Simulation summary

SrCa2H6 (space group Pnma) | HSE06 | theoretical smallest direct band-gap energy Eg,dir 4.05 eV